r2SCAN+rVV10 on rescaled r2SCAN geometries run on TiC (Fm-3m), neutral C vacancy, removed C referred to the pure element (remark: not checked against measurements) finished: formation enthalpy = 0.93 eV